First-principles data

r2SCAN with HSE06 band edges gives the point defect Siᵢ in CuAu-ordered AlGaAs₂ (P-4m2) (alloy with an ordered atomic arrangement) (remark: a lower state may be missing) a charge-state transition level (2+/0) referenced to the VBM of 0.89 eV and a charge-state transition level (2+/0) under the CBM of 0.95 eV. PBE0-D3(BJ) on r2SCAN+rVV10 geometries gives the reaction Si-CH3 + HF → Si-F + CH4 of one molecule with one Si-CH3 bond in hydrogenated amorphous SiCN with 39 atomic percent hydrogen (simulated as Si₃₆N₂₂C₂₈H₅₄) (scissile bond of 1.86 Å chosen to give a low-energy transition structure, attacked Si center bearing 2 N and 2 C, departing C bearing 3 H and 1 Si, angled 110°, 111° and 112° from that bond) (remark: not checked against measurements; the glass is a bond-switching model) a pre-reactive complex energy relative to the separated reactants (free molecule and empty glass) of -0.25 eV. r2SCAN-D4/SMD//B3LYP-D4 predicts that Sc–O bond cleavage in ScF₂(H₂O)-OSc(OH)₂(H₂O) (a cluster model of Sc₂O₃) by OH⁻ in aqueous solution (3 more waters included explicitly, 1 mol dm⁻³ etchant, proceeds by hydrolysis) (remark: this method missed its lab check; the metal has fewer neighbors than in many solids, so may react far more easily than its film; the metal may hold too few waters; ωB97M-V's barriers on metals are below measured ones; forms with a further bridge, which can be much lower, were left out) has an activation free energy at 25 °C (largest rise from the reactants or any earlier minimum) of 45.8 kJ/mol and a log10 of the reaction rate per bond in 1/s from the Eyring equation at 25 °C with 1 M etchant of 4.8. transition-state theory on rev-vdW-DF2//r2SCAN+rVV10 gives the reaction [C2H6N]* + MoO2Cl2 → Cl* + [C2H6N]MoO2Cl at a full inhibitor layer of (dimethylamino)trimethylsilane (bound by SiMe3(NMe2) → SiC3H9* + C2H6N*; 0.7 per nm²) on dehydrated amorphous SiO₂ with 1.4 free OH groups per nm² and strained, exposed Si atoms (1.45 nm² surface unit cell, gas-phase pressure of 10 Pa) (remark: not checked against measurements; one patch of a glass that a learned potential made; the slab has a lower form; with estimated vibrations) a decadic logarithm of the rate coefficient in s⁻¹ for reaction out of the adsorbed state at 400 °C of -3.0. r2SCAN meta-GGA predicts that a substitutional chlorine impurity (Cl_O) in amorphous InGaZnO₄ (O site originally coordinated by three In (2.06, 2.21, 2.24 Å) and one Zn (2.16 Å)) (remark: a learned potential made the glass; not checked against measurements; one site in one model; in a larger cell the conduction band may take its electrons; the ion has left its site, so it's more like an interstitial near a neutral vacancy; includes a lasting rearrangement of the glass) has a charge-state transition level (+/-) under the CBM of -0.64 eV. r2SCAN meta-GGA predicts that the (Au_Si + Hᵢ) complex in c-silicon (N↑ − N↓ equivalent to 2 μB at q = 0 and 1 μB at q = -1) (remark: the spin is unsure; such energies were too low in their lab check) has a vertical luminescence energy for conduction-band electron capture, initial defect charge 0 of 0.20 eV, a vertical optical ionization energy, electron to the conduction band, initial charge state -1 of 0.47 eV, a vertical PL energy, valence band hole captured by the defect at q = -1 of 0.30 eV and an optical ionization energy (vertical) for hole detrapping from charge 0 of 0.57 eV. ωB97M-V/C-PCM//B3LYP-D4 predicts that Si–Si bond scission by OH⁻ in water for the silicon model cluster Si(SiH₃)₃–SiH₃ (explicit solvation by 3 extra waters, 1 molar etchant, direct channel, not via an adduct) (remark: this method missed its lab check) has a complexation free energy at 25 °C (reactant complex minus separated reactants) of 43.2 kJ/mol, a relative Gibbs free energy of transition state 1 at 25 °C (Si–O bond making, Si–Si bond breaking and H transfer, separated reactants = 0) of 64.6 kJ/mol, a G(intermediate) − G(separated reactants) at 25 °C (bond broken, new group on the center) of 32.5 kJ/mol, a G(TS2) − G(separated reactants) for H transfer at 25 °C of 51.6 kJ/mol and a ΔG of the product complex vs. separated reactants (25 °C) of -49.1 kJ/mol. r2SCAN+rVV10 gives wurtzite-structure GaN with 33.3% of its cation sites occupied by Er (fully relaxed, one Ga₃₂Er₁₆N₄₈ SQS, lowest unconstrained polarization switching pathway found for 48 f.u.) (remark: not checked against measurements) a barrier height for polarization switching of 64.5 meV per formula unit. ωB97X-D3(BJ) predicts that the activated complex through which SiH₃N(CH₃)₂ and SiH₂Cl₂ exchange ligands in the gas phase to form SiH₃Cl and SiH₂ClN(CH₃)₂ (reaction path with 2S+1 = 1) has a r_Si–N (breaking bond) of 1.97 Å, a bond order (Mayer) of the Si–N bond undergoing cleavage of 0.67, a r_Si–Cl (breaking bond) of 2.53 Å, a bond order (Mayer) of the Si–Cl bond undergoing cleavage of 0.41, a d(Si–Cl) of the forming bond of 2.34 Å and a MBO(Si···Cl) for the bond being formed of 0.66. HSE06 hybrid DFT gives the point defect Coᵢ in monoclinic hafnium oxide (spin magnetic moments of 2 and 1 μB in charge states +1 and 0, respectively, metastable in charge state +1) (remark: the host also self-traps holes; such barriers missed their lab check, and real ones can be far lower) a Marcus barrier for hole capture in charge state 0 of 1.86 eV. r2SCAN-D4//ωB97X-D3(BJ) predicts that the dissociation of gaseous Sn(SH)₃ into Sn(SH)₂ and SH (remark: not checked against measurements) has a bond strength (BDE, 0 K) of 1.35 eV. ωB97X-D3(BJ) gives gaseous ZnMe(OPh)⁻ (doublet, anion of: methyl(phenoxo)zinc) a stockholder (Hirshfeld) charge on Zn of 0.03 e, a Hirshfeld charge on the CH₃ ligand of -0.38 e, a Hirshfeld charge on the phenoxo ligand of -0.66 e, a spin population (Hirshfeld) of the zinc atom of 0.79, a Hirshfeld-partitioned spin population of the methyl fragment of 0.15 and a Hirshfeld spin population on the phenoxo ligand of 0.06. r2SCAN ΔSCF on r2SCAN+rVV10 geometries predicts that a surface Al atom (bonded to 3 O, and to C of the adsorbate; 0.8 Å below the adsorbate-free surface's top heavy atom) beside intact adsorbed CF2 on amorphous Al₂O₃ surface with OH at an areal density of 7.2 nm⁻² (θ = 0.90 nm⁻²) (remark: its lab check passed, but had no case like this; one small patch, and a learned potential made the glass; the surface is metastable, as it has a lower form; its calibration, in a metal, may not carry over; at best metastable, as a reacted form is lower; a bond of the surface opens) has an Al 2p3/2 core ionization energy (relative to the vacuum level of the surface with no adsorbate, calibrated using one experimental peak) of 78.80 eV. HSE06 on r2SCAN geometries gives the ISF lying in the (111) plane of cubic boron nitride (F-43m) (3% compressive strain normal to the plane, including the work done against the constant normal stress, periodic repeat of 47 Å) (remark: not checked against measurements; a shift away from the gap comes only from the repetition) a calculated band-gap shrinkage of -0.046 eV, a ΔEv relative to the perfect crystal of -0.009 eV and a conduction-band-edge shift with respect to the defect-free crystal, ΔE_CBM of 0.036 eV. HSE06 hybrid DFT gives one F atom replacing one O atom in amorphous In-Ga-Zn oxide (In:Ga:Zn atomic ratio 1:4:1) (mean across sites, EF at CBM, reservoirs ½F₂ and ½O₂) (remark: a learned potential made the glass; not checked against measurements; some of its traps are shallow in r2SCAN, and may ionise in a larger cell) an E^f (q = -1) of 0.51 eV. RPBE + dilute-defect thermodynamics with r2SCAN vibrations predicts that the vanadium self-interstitial in tetragonal vanadium trialuminide (I4/mmm) (V-V dumbbell sharing an V lattice site, lowest-energy variant found, D0_22 structure type) (remark: not checked against measurements) has a log10 ceq (per lattice site) at 400 °C, stoichiometric composition of -32.2, a log10 of the equilibrium defect concentration per lattice site at 400 °C with 0.2 at.% excess Al of -37.8 and a log10 of the equilibrium defect concentration per lattice site at 400 °C with 0.2 at.% excess V of -27.9. rev-vdW-DF2 gives the reaction Mo(N(CH3)2)* + O* → Mo(CH3NCH2)* + OH* on Mo(110) a TS C···H distance (bond cleavage) of 1.49 Å, a dTS(H-O), forming bond of 1.23 Å, a ν‡ (magnitude of the imaginary frequency, fixed slab) of 1355 cm⁻¹, a q_Bader(ads) at the TS of -1.35 e and a zero-point energy correction to the forward activation energy of -0.17 eV. LAK ΔSCF on r2SCAN geometries gives an In atom (with a share of the trapped electrons; neighbours O at 2.07, 2.10 and 2.11 Å; nearest metal In at 2.86 Å; 4.0 Å from the defect) at an O vacancy holding one H (charge -1; as H on metal; the missing O was bonded to 1 In and 2 Ga; nearest metals Ga at 1.9 Å, In at 2.0 Å, Ga at 2.7 Å, Zn at 3.1 Å and Zn at 3.3 Å) in amorphous In-Ga-Zn oxide (In:Ga:Zn = 2:1:1) (remark: not checked against measurements; a learned potential made the glass; it may ionize in a larger cell; metals trap two of the electrons, and in HSE06 such forms are almost never as stable as charge +1; without the cell's charged background, about 0.2 eV higher per unit of positive charge) an In 3d chemical shift in binding energy, referenced to the average of all In sites in the defect-free film of -0.56 eV. rev-vdW-DF2 predicts that AlH2I adsorbed on Al-terminated γ-TiAl(110) (remark: a bond is so stretched that an adsorbate may be little more than its pieces) has a d(Al_ads–Ti_surf), shortest of 2.63 Å, a nearest-neighbor distance from adsorbate Al to surface Al of 2.77 Å, a d(H_ads–Ti_surf), shortest of 1.83 Å, a d(H_ads–Al_surf), shortest of 1.78 Å, an adsorbate Al–H bond length of 1.81 Å and an adsorbate Al–I bond length of 2.53 Å. rev-vdW-DF2//r2SCAN+rVV10 predicts that the reaction Cl* + H* → HCl(g) (recombinative desorption) at neighbouring atoms of two dimers in one row (Ge-Cl and Ge-H) on otherwise H-covered Si(001)-2×1 (2.36 nm² cell) (remark: not checked against measurements) has a reaction energy with products at infinite separation of 2.24 eV. optB88-vdW//rev-vdW-DF2 predicts that an adlayer of CHC on the Si-terminated (111) surface of NiSi₂ (simulation cell of 1.15 nm² in the surface plane) (remark: not checked against measurements; the surface itself rearranges; at best metastable in rev-vdW-DF2; lies above a mixture of thinner and denser layers in rev-vdW-DF2) has an average formation energy per adsorbate with respect to CH₄ and H₂ gases, 11.3 adsorbates/nm² of 3.76 eV. optB88-vdW//rev-vdW-DF2 predicts that CH₂NC* decomposition to CH₂* and CN* over the N-terminated (10-11) facet of epsilon-TaN (remark: the same calculation in rev-vdW-DF2 missed its lab check) has an intrinsic activation energy of the surface step, from the adsorbed reactant of 0.91 eV. harmonic transition-state theory on r2SCAN+rVV10//rev-vdW-DF2 gives the reaction SiCl3CH3* → SiCl2CH3* + Cl* on Ir(111) (remark: the same calculation in rev-vdW-DF2 missed its lab check on barriers) a log10 of the rate constant of the forward reaction in s⁻¹ at 200 °C of 7.2, a log10 of the rate constant of the forward reaction in s⁻¹ at 300 °C of 8.0, a log10 of the rate constant of the forward reaction in s⁻¹ at 400 °C of 8.6, a base-10 logarithm of the per-site reverse rate constant in s⁻¹ at 300 °C and unit coverages of -5.4 and a log10 of the reactive uptake coefficient per gas-surface collision at T = 300 °C of -2.2. harmonic transition-state theory on optB88-vdW//rev-vdW-DF2 predicts that the reaction CH3N* → CH3* + N* on Si-terminated tetragonal MoSi2(112) (remark: the same calculation in rev-vdW-DF2 missed its lab check on barriers; the surface itself rearranges) has a base-10 logarithm of the per-site reverse rate constant in s⁻¹ at 300 °C and unit coverages of -10.3. ωB97X-D3(BJ) gives gaseous GeO(OH)2⁻ (doublet, anion of: dihydroxooxogermanium) a shortest distance from the central germanium atom to a ligand oxygen atom of 1.692 Å, a longest Ge–O distance from the central atom to a ligand of 1.862 Å, a minimum O-Ge-O angle of 96 degrees and a largest O–Ge–O bond angle of 118 degrees. PBEsol on HSE06 geometries gives the (V_O + V_Si) complex in zircon-type hafnium silicate (charge -1, spin 1/2, about C1 symmetry, nucleus: Si with 4 O at 1.62 to 1.63 Å, 5.46 Å from the atom with the most spin) (remark: this charge is never the stable one; the isotropic part lacks core polarization) an isotropic HFCC of ²⁹Si of -1.11 MHz and a ²⁹Si dipolar hyperfine coupling T (A∥ = a_iso + 2T) of -0.25 MHz. r2SCAN+rVV10//rev-vdW-DF2 gives the elementary step CH₃OH* → CH₂OH* + H* at the Al/Rh-terminated (110) surface of RhAl (remark: the same calculation in rev-vdW-DF2 missed its lab check) an intrinsic activation energy of the surface step, from the adsorbed reactant of 0.85 eV and an ETS relative to the gas-phase reactant of 0.07 eV. r2SCAN meta-GGA predicts that O_i defect in amorphous In-Ga-Zn oxide, cation ratio In:Ga:Zn = 2:1:3 (charge -2, as an oxide ion, with O bonded to Zn at 1.94 Å, Zn at 1.98 Å, In at 2.19 Å, In at 2.36 Å) (remark: a learned potential made the glass) has a highest defect-mode frequency in the harmonic, fixed-host approximation of 552 cm⁻¹ and a QTAIM charge of that O atom of -1.25 e. HISS gives a Si dangling bond (backed by three Si, a centre of the Pb family) with added Cl near the interface of Si4O5N2 on Si(001) (0.9 Å into the Si from interface 1) (remark: one site in one model; shallow levels aren't counted; a lower structure may be missing) a stable defect charge state q from VBM to CBM of Si of 0.00 e. HSE06 on r2SCAN geometries predicts that a Zn atom (bonded to 5 O; to 6 O without the defect; 2.53 Å from the defect) at an O vacancy holding one H (charge +1; as H on metal; the missing O was bonded to 1 In and 3 Zn; nearest metals Zn at 2.0 Å, In at 2.1 Å, Zn at 2.4 Å, Zn at 2.5 Å and Zn at 3.4 Å) in amorphous mixed oxide of indium, gallium and zinc in the atomic proportions 3:1:2 (remark: such values missed their lab check; a learned potential made the glass) has a ⁶⁷Zn quadrupolar coupling constant C_Q of 26.9 MHz. r2SCAN+rVV10 predicts that the reaction N(surface) + 3 HCl(g) → 3 Cl(surface) + NH3(g) on reconstructed clean β-Si₃N₄(0001) surface after replacement of 2.0 N atoms per nm² with 3 Cl each (lateral cell area of 1.50 nm²) (remark: not checked against measurements; a rebuilt layer, which a real surface needn't reach; its edge-sharing tetrahedra may be unusually reactive) has an average reaction energy from zero to this coverage of -7.60 eV and a mean ΔE_rxn from 1.3 nm⁻² up to this coverage of -8.01 eV. r2SCAN meta-GGA predicts that HfO₂:Be (Pca2₁, 3.12% cation-site substitution, 1.56% of O sites vacant for charge balance) ((111) thin film under 0% epitaxial strain, equal biaxial, one Hf₃₁BeO₆₃ SQS supercell, single-domain, Cartesian 1 along the longest lattice vector of the polar cell, 3 along +P with fluorite as the zero of polarization) (remark: not checked against measurements) has an elastic constant C44 of 92 GPa, an elastic constant C55 of 83 GPa and an elastic constant C66 of 124 GPa.